Computed values

Compound; System; Functional; Remark; Infrared intensity (per cell, field normal to the surface) [km/mol]
α-cristobalite SiO2(101) with 4.9 single silanols per nm²; "band of the symmetric Hf-O stretch of O bonded to C and Hf (mixed with the O-C stretch of CH3 bonded to O; one mode per cell) at the reacting site after the step O-Hf(OMe)3* + H2S → O-Hf(OMe)2(SH)* + MeOH (earlier: Hf(OMe)4 monomer binds at O-H and loses OMe as MeOH), 1.6 nm² cell"; PBEsol; "not checked against measurements; the product may have lower forms; less sure, as it couples to atoms that were held"; 0.8